- oxygen vacancy near the a-Al2O3/a-InGaZn4O7 interface, z = 6.4 Å into amorphous InGaZn4O7, with z = 0 at interface 1: HISS (remark: one site in one model; the glass itself may hold the carrier; a lower structure may be missing; the same calculation in HSE06 missed its lab check) transition level above valence band of amorphous InGaZn4O7 (+2/0) 2.61 eV
- Zn vacancy with added H near the interface of amorphous HfO2 on amorphous InGaZn4O7, z = 2.2 Å into amorphous InGaZn4O7, with z = 0 at interface 1: HSE (remark: one site in one model; the glass itself may hold the carrier; the passivant doesn't stay bonded at the defect; the defect moves or rebonds away from this site; includes a wider rearrangement of the stack; this method missed its lab check) transition level above valence band of amorphous InGaZn4O7 (+3/+2) 0.96 eV